We ran binary-encounter-Bethe (BEB) theory on G0W0 levels//ωB97X-D3(BJ) on gaseous SnMe2Cl2 (name: dichlorodimethyltin) (remark: not checked against measurements) and found that its position of the maximum in the electron ionisation cross-section is 66 eV.

We ran DLPNO-CCSD(T)/CBS//B3LYP-D4 plus ωB97M-V/SMD solvation on the wet chemical oxidation of the Si-Sn bond in SiGeSn (cluster model SiH2(OH)-SnH3) by aqueous H2O2 (3 extra explicit H2O, [etchant] = 1 M, multistep oxidation pathway) (remark: this method missed its lab check; in ωB97M-V/SMD it lies below a neighboring minimum, so is no barrier from that side) and found that its ΔG‡(TS1) relative to separated reactants (Si–O formation + 2 H transfers, 25 °C) is 84.7 kJ mol⁻¹ and its ΔG(TS2, 2 H transfers) vs. separated reactants at 25 °C is 84.0 kJ mol⁻¹.

We ran HSE06 band edges on the r2SCAN+rVV10 line-up on a shorted capacitor of polar (Pca21) Hf0.5Zr0.5O2 (111) between Ir(111) electrodes (6 cation planes thick, ordered alloy, fcc Ir strained to fit the film, abrupt single-domain model, polarization counted from cubic fluorite, with 1/2 O removed and 1/2 F added for each outermost cation at its top interface, polarized toward the top interface) (remark: this method missed its lab check) and found that its Schottky barrier for electrons ΦBn (P away from the contact) is 2.50 eV, its electron Schottky barrier height with polarization pointing toward the interface is 2.48 eV, its p-type Schottky barrier with polarisation pointing away from the interface is 3.21 eV and its p-type Schottky barrier with polarisation pointing towards the interface is 3.24 eV.

We ran DFT-r2SCAN on the Ti–H complex (Ti_Hf–H_i) in m-hafnia (μ_tot(q = +1) = 0 μB, μ_tot(q = 0) = 1 μB, q = +1 in a metastable atomic configuration) (remark: the host also self-traps holes; such values missed their lab check) and found that its 0 K emission peak width (FWHM) for capture of a VBM hole by the 0 charge state is 0.52 eV.

When SiBrI3 on Si-terminated Mo5Si3(110) is calculated with RPBE//rev-vdW-DF2 (remark: the same calculation in rev-vdW-DF2 missed its lab check), the adsorption energy ΔE_ads (exothermic negative) is -0.68 eV and the formation energy relative to HBr(g), SiH4(g), HI(g) and H2(g) is -3.07 eV.

We ran optB86b-vdW on r2SCAN geometries on Cd diffusion by exchange with a vacancy in ScAl (Pm-3m) (Sc-site substitutional–vacancy pair, vacancy also on the Sc site) (remark: the same calculation in r2SCAN missed its lab check; the whole cell distorts, so it may depend on the cell's size; an upper bound) and found that its extrinsic diffusion activation energy (fixed vacancy concentration) is 1.36 eV.

We ran r2SCAN on HSE06 geometries on the N–Na complex (NO–NaZn) in wurtzite zinc(II) oxide (P63mc) (charge +2, spin 1, about C1 symmetry, nucleus: O with 4 Zn at 1.93 to 1.98 Å, 3.15 Å from the atom with the most spin) (remark: in a test radical the isotropic part was over 25% off the all-electron value) and found that its ¹⁷O A_iso is -4.52 MHz and its anisotropic part b of the ¹⁷O hyperfine interaction (A∥ = a_iso + 2b) is -1.71 MHz.

When an O atom (neighbours Ga at 1.80 Å (which has 4 O), Zn at 1.96 Å (4 O), In at 2.13 Å (5 O); 3.04 Å from the defect) at interstitial H (charge -1; as H on metal; nearest metals In at 1.7 Å, Ga at 2.5 Å, Ga at 3.1 Å, Ga at 3.1 Å and In at 3.2 Å) in amorphous In-Ga-Zn oxide (In:Ga:Zn = 1:2:1) is calculated with HSE06 on r2SCAN geometries (remark: such values missed their lab check; a learned potential made the glass; usually not the lowest form at this charge), the ¹⁷O quadrupole coupling constant (C_Q) is -4.22 MHz and the EFG asymmetry parameter η is 0.73.

When a metal with a share of the trapped electrons at an O vacancy (charge 0) in a-In-Ga-O (cation ratio In:Ga = 3:1) is calculated with LAK on r2SCAN geometries (remark: such values missed their lab check, which had only other elements; a learned potential made the glass; most sites may ionize in a larger cell; some sites aren't minima in HSE06; some sites include a lasting rearrangement of the glass), the site-averaged magnitude of C_Q for ¹¹⁵In coordinated to 5 O (14 sites) is 200 MHz.

When interstitial Li at the I3 (T2) stacking fault on (0001) in Si (P63/mmc) (charge +1) is calculated with r2SCAN (VASP) (remark: not checked against measurements), the E_seg at the lowest-energy site in or beside the fault (negative means bound) is 0.015 eV.

We ran HSE06 on r2SCAN geometries on a Zn atom (bonded to 4 O; 2.74 Å from the defect) at interstitial H (charge +1; as a hydroxyl; nearest metals In at 2.6 Å, In at 2.6 Å, In at 2.6 Å, Zn at 2.7 Å and Zn at 3.0 Å) in amorphous InGaZnO4 (cooled at 3 K/ps) (remark: such values missed their lab check; a learned potential made the glass) and found that its ⁶⁷Zn NQCC (C_Q) is 19.4 MHz.

When an ordered alloy with Si substituting for 1 of 8 Ti atoms in TiN (titanium mononitride) (Fm-3m) (neutral Ti7SiN8 cell of symmetry Fm-3m, in tension along [100], other stresses relaxed) is calculated with DFT-r2SCAN, the tensile Cauchy stress σ at a strain of 13.8% is 33.6 GPa.